At the DFT-LDA level, a neutral Cs interstitial in CsRbH2 [P4/mmm] (32-atom cell, from the pure elements) (remark: doubtful: it includes the strain energy of another functional's geometry) shows an energy of formation of 3.20 eV.

At the DFT (PBEsol) level, a neutral I interstitial in SrI4 [P-1] (30-atom cell, I-rich) shows an energy of formation of 0.62 eV.

At the PET-MAD-S 1.6+D3(BJ) (machine-learned potential) level, neutral antisite S on the Hg sublattice in HgS (mercury sulfide) [P4_2/mnm, #136] (32-atom simulation cell, Hg-rich chemical potentials) shows an energy of formation of 2.43 eV.

According to DFT (PBEsol), a neutral Li interstitial in NbSi4C5 [P3m1, #156] (70-site supercell, all Δμ = 0 relative to the elemental phases) has an energy of formation of 0.49 eV.

According to DFT (PBEsol), the neutral Cd vacancy (site 1 of 2) in Cd2Zn3Te5 [R3m, #160] (40-site supercell, all Δμ = 0 relative to the elemental phases) has an energy of formation of 2.06 eV.

According to DFT (PBEsol), a neutral Zn vacancy in SrZn3Ga2 [P6/mmm] (36-atom cell, from the pure elements) has an energy of formation of 0.58 eV.

At the DFT (PBEsol) level, neutral interstitial Al in Ti3AlC [Cmcm, #63] (30-site supercell, all Δμ = 0 relative to the elemental phases) shows an energy of formation of 2.82 eV.

At the HSE06 hybrid DFT level, a neutral C interstitial in Nb3Ru [Pm-3n, #223] (32-atom simulation cell, Ru-rich chemical potentials) (remark: doubtful: it includes the strain energy of another functional's geometry) shows an energy of formation of 0.86 eV.

According to HSE06 hybrid DFT, neutral antisite Sn on the Pt sublattice (next to 3 Pt and 3 Sn) in Ba2Pt4InSn [P-3m1, #164] (32-site supercell, all Δμ = 0 relative to the elemental phases) (remark: doubtful: it includes the strain energy of another functional's geometry) has an energy of formation of 0.85 eV.

According to HSE06 hybrid DFT, a neutral N interstitial in CaLa2CSn [P4/mmm, #123] (30-site supercell, all Δμ = 0 relative to the elemental phases) (remark: doubtful: it includes the strain energy of another functional's geometry) has an energy of formation of -0.08 eV.

According to DFT (PBEsol), a neutral Pd vacancy (site 2 of 5) in Pd14AuBi [P4/mmm] (32-atom cell, from the pure elements) has an energy of formation of 1.59 eV.

According to HSE06 hybrid DFT, the neutral Se vacancy (site 2 of 4) in Mg4CdZnSe6 [P2/m, #10] (48-site supercell, all Δμ = 0 relative to the elemental phases) (remark: doubtful: it includes the strain energy of another functional's geometry) has an energy of formation of 2.61 eV.